Compound & Symmetry & Case & Method & Density of states within about 0.2 eV of the Fermi level [states/eV per atom] \\
\hline
Nb3Si2 & P4/mbm & (101) surface, 10.8 Å film & HSE06 & 0.391 \\
Sn$_{5}$Te$_{6}$(110) slab & #12 & 18.6 Å film & v2-sregTM & 0.531 \\